Q: What does HSEsol give for rhombohedral ordered Sn0.25Ge0.75 (R-3m)?
A: The density of states within about 0.2 eV of the Fermi level is 0.023 states/eV per atom.

Task: estimate the DFT (r2SCAN) result for hexagonal ordered Ag2PdGa0.5Al0.5 (P-6m2).
Answer: density of states within about 0.2 eV of the Fermi level 0.374 states/eV per atom

Task: estimate the DFT (r2SCAN) result for trigonal intermetallic Pd3AgCu2 (P-3m1) (+3.6% [11-20]/[0001] shear strain).
Answer: density of states within about 0.2 eV of the Fermi level 0.446 states/eV per atom, energy relative to the unstrained cell 2.546 meV/atom and shear stress 1.647 GPa

Task: estimate the DFT (r2SCAN) result for cubic Au3AsSe4 (P-43m) (in the Ag3AsSe4 lattice).
Answer: density of states within about 0.2 eV of the Fermi level 0.560 states/eV per atom

Q: What does TPSS give for tetragonal intermetallic PdNiCuGa (I-4m2)?
A: The density of states within about 0.2 eV of the Fermi level is 0.292 states/eV per atom and the mean Fermi velocity is 8.121 10⁵ m/s.

Task: estimate the hybrid DFT (HSE06) result for HfNb2Au (P4/mmm).
Answer: density of states within about 0.2 eV of the Fermi level 0.633 states/eV per atom

Task: estimate the DFT (r2SCAN) result for TiSe (P-6m2).
Answer: density of states within about 0.2 eV of the Fermi level 0.194 states/eV per atom, mean Fermi velocity 2.236 10⁵ m/s, shear modulus (Hill average) 86.60 GPa, Young's modulus (Hill average) 210.5 GPa, elastic constant C11 194.3 GPa and elastic constant C12 69.26 GPa

Q: What does DFT (LDA) give for TiMoSSe3 (P3m1) (-0.8% biaxial strain in the (0001) plane)?
A: The density of states within about 0.2 eV of the Fermi level is 0.280 states/eV per atom, the energy relative to the unstrained cell is 1.552 meV/atom and the mean in-plane stress, positive in tension is -1.704 GPa.

Q: What does r2SCAN+rVV10 give for orthorhombic tin(II) telluride (Pnma) (-3% (100) biaxial strain, out-of-plane dimension fixed)?
A: The density of states within about 0.2 eV of the Fermi level is 0.055 states/eV per atom, the energy relative to the unstrained cell is 14.47 meV/atom and the mean in-plane stress, positive in tension is -2.461 GPa.

Task: estimate the r2SCAN+SOC result for trigonal intermetallic Au5Cu (P-3m1).
Answer: density of states within about 0.2 eV of the Fermi level 0.289 states/eV per atom

Q: What does r2SCAN+SOC give for Ir3CuAl4 (P4/mmm)?
A: The density of states within about 0.2 eV of the Fermi level is 0.309 states/eV per atom.

Task: estimate the r2SCAN+D3(BJ) result for trigonal Zr3Se4Te2 (P3m1).
Answer: density of states within about 0.2 eV of the Fermi level 0.154 states/eV per atom